[r²SCAN+rVV10] CoCp(CO)2 adsorbed on chlorinated monoclinic HfO2(-111), with 2.3 terminal Cl and 6.9 bridging Cl per nm², coverage 0.76 per nm², intact: net Bader charge of the adsorbate = 0.00 e, VL shift upon adsorption = -0.40 eV
[r²SCAN] amorphous phase of InGaZnO4 (3 K/ps quench), O atom (bonded to 3 Ga; 2.72 Å from the defect) at interstitial H (charge +1; as a hydroxyl; nearest metals In at 2.3 Å, Zn at 2.4 Å, Zn at 2.4 Å, Ga at 2.7 Å and In at 2.8 Å) (remark: not checked against measurements; a learned potential made the glass; includes a lasting rearrangement of the glass; without the cell's charged background, about 0.2 eV higher per unit of positive charge; with the core hole its sign may differ): initial-state chemical shift of the O 1s binding energy from its mean in the defect-free film = 0.04 eV, initial-state ΔBE(O 1s) vs. the same atom without the defect = -0.17 eV
[GGA-PBEsol] single Cu adatom at a close-packed step on Cu(100) with Mg in every other edge site (remark: the same calculation in r2SCAN+rVV10 missed its lab check on barriers; the adatom is metastable, as it's lower once it enters or rearranges the surface; the added element's arrangement is assumed): terrace hopping barrier, upper terrace = 0.642 eV, E_d for hopping along the lower side of the step edge = 0.581 eV, descent saddle-point energy for the hop mechanism, relative to the upper-edge adsorption site = 0.741 eV, Schwoebel barrier for hopping over the step edge (descent saddle less terrace saddle) = 0.224 eV, activation energy for step descent via the exchange mechanism, starting at the upper edge = 0.207 eV, ESB for descent by exchange (descent transition state relative to terrace transition state) = -0.311 eV
[r²SCAN+rVV10] single Ru adatom on Ta(110) covered by one pseudomorphic Nb layer (remark: not checked against measurements; the added element's arrangement is assumed): minimum activation energy for surface diffusion by hopping = 0.510 eV
[scalar-relativistic LDA] isolated neutral He–Os atom pair, lowest electronic state found, head-on collision, by centre-of-mass energy (remark: not checked against measurements; lacks spin-orbit coupling, which matters here): classical turning point at 1 eV = 1.465 Å, classical turning point at 3 eV = 1.280 Å, classical turning point at 10 eV = 1.083 Å, classical turning point at 30 eV = 0.885 Å, classical turning point at 100 eV = 0.660 Å
[HSE] wurtzite AlN with Dy on 33.3% of the cation sites, stress-free, one quasi-random Al32Dy16N48 cell, single domain (remark: not checked against measurements): elastic stiffness C11 = 256 GPa, elastic stiffness C12 = 129 GPa, elastic stiffness C13 = 120 GPa, elastic stiffness C33 = 231 GPa, elastic stiffness C44 = 76 GPa
[r²SCAN] amorphous indium gallium zinc oxide with an atomic ratio of In:Ga:Zn = 2:1:1, O atom (bonded to 2 In and 1 Ga; 3.93 Å from the defect) at interstitial H (charge -1; as a hydroxyl; nearest metals In at 2.8 Å, In at 2.8 Å, In at 2.9 Å, In at 3.0 Å and In at 3.1 Å) (remark: not checked against measurements; a learned potential made the glass; it may ionize in a larger cell; metals trap two of the electrons, and in HSE06 such forms are almost never as stable as charge +1; includes a lasting rearrangement of the glass; without the cell's charged background, about 0.2 eV higher per unit of positive charge; with the core hole its sign may differ): initial-state chemical shift of the O 1s binding energy from its mean in the defect-free film = -0.35 eV, initial-state ΔBE(O 1s) vs. the same atom without the defect = -0.30 eV
[r²SCAN with half a core hole] amorphous ternary oxide containing indium and zinc in a mole ratio of 1 to 1, O atom (of a hydroxyl; neighbours Zn at 2.08 Å (which has 4 O), Zn at 2.08 Å (4 O), Zn at 2.23 Å (4 O); H at 0.971 Å; 0.97 Å from the defect) at interstitial H (charge +1; as a hydroxyl; nearest metals Zn at 2.5 Å, Zn at 2.6 Å, Zn at 2.6 Å, Zn at 2.7 Å and Zn at 2.7 Å), 1 eV broadening, energy scale calibrated to ZnO's measured peak (remark: such values missed their lab check; a learned potential made the glass; the structure isn't a minimum in HSE06; includes a lasting rearrangement of the glass): oxygen K-edge XAS onset (0.25 Mb cross-section threshold) = 533.79 eV, spectral centroid E_c of the oxygen K-edge absorption in the range 528 to 548 eV = 539.79 eV, O K-edge XAS peak position (1st of 3 peaks) = 535.5 eV, O K-edge NEXAFS peak energy (2nd peak out of 3) = 536.9 eV, E_peak (O K-edge absorption, peak 3 of 3) = 543.1 eV
[r²SCAN+rVV10//rev-vdW-DF2] dissociation of adsorbed CH2NCH2 into adsorbed CH2NCH and H on the Al/Co-terminated CoAl(110) surface (remark: not checked against measurements; the slab's lower magnetic state isn't used): reaction energy with each species adsorbed separately = -0.33 eV
[rev-vdW-DF2] formation of RhCl(PF3)* and PF3* from RhCl(PF3)2* on rhodium (111) precovered with NH at an areal density of 5.7 × 10¹⁴ cm⁻², 1.57 nm² cell (remark: this method missed its lab check on clean surfaces' barriers; the barrier may be too high, as the path starts above the reactants' lowest state; an earlier saddle may be higher): activation energy from the adsorbed reactant = 0.66 eV, transition-state energy relative to the gas-phase reactant = -2.45 eV, change in transition-state energy from the clean surface, with both energies relative to the gas = 0.75 eV
[CCSD(T)//ωB97X-D3(BJ)] gas-phase dissociative ionization e⁻ + GaMe2(vinyl) → GaMe(vinyl)⁺ + CH3 + 2 e⁻ (remark: not checked against measurements): thermochemical threshold E_th(0 K) = 9.32 eV
[PBEsol ΔSCF on r²SCAN+rVV10 geometries] bare (110) face of RuAl, surface Ru atom (bonded to 6 Al and 4 Ru, and to 2 Si of the adsorbate; 0.1 Å above the adsorbate-free surface's top heavy atom) beside reacted Si2Cl6 (split into Cl3Si2 (on Ru) and 3 × Cl (on Al and Ru)), coverage 1.00 per nm² (remark: its lab check passed, but had no case like this; other products may be lower): ruthenium 3d5/2 core-electron binding energy shift (ΔCEBE) from the same level in the substrate = 0.61 eV
[ωB97M-V//ωB97X-D3(BJ)] the gas-phase dissociative electron attachment e⁻ + IrCp(PMe3) → Ir(PMe3)⁻ + Cp (remark: not checked against measurements; a ground state's spin is unsure): thermochemical threshold E_th(0 K) = 3.38 eV
[GGA-PBEsol] Ni_Al at the Σ5 (210)[001] STGB in L1₂ Al3Sc, one solute atom per 1.12 nm² (remark: not checked against measurements): Rice-Wang change in work of separation per solute atom, solute left in its as-cleaved position (negative if embrittling) = 1.23 eV
[RPBE//r²SCAN+rVV10] SiO2(101) surface in the α-cristobalite phase with a silanol number of 4.9 OH/nm² (single silanols), etch step (*O)2SiF2 + SF4(g) → (*O)SiF3 + *OSF3 (SF4 breaking the Si-O back bond; once the site has reacted with 1 HF), 1.63 nm² cell (remark: r2SCAN+rVV10 missed its lab check on barriers): E(TS) − E(adsorbed reactants) = 1.72 eV, transition-state energy minus the sum of the isolated reactant energies = 1.81 eV, backward barrier = 0.36 eV, ΔE‡_overall (maximum of E_j − E_i with state j after state i) = 1.81 eV
[HSE06 ΔSCF on r²SCAN+rVV10 geometries] (2×1)-reconstructed Si(100) surface with each dimer atom capped by one Cl, Al atom (bonded to 3 Cl, and to Cl of the surface) of intact adsorbed AlCl3, coverage 0.85 per nm² (remark: not checked against measurements): Al 2p3/2 binding energy shift relative to Al bonded to 3 Cl in gas-phase AlCl3 = -2.24 eV